compound & symmetry & system & method & remark & result \\
\hline
beta-Ge$_3$N$_4$ & - & point defect C$_\text{N}$ (site 2 of 2), with 12.5% carbon & LDA & doubtful & net spin moment of the cell 0.115 μB; largest spin moment on one atom 0.031 μB \\
SrCd & Pm$\bar{3}$m, cubic & (110) facet, 14.0 Å slab & GGA-PBEsol & - & calculated band gap 0.00 eV \\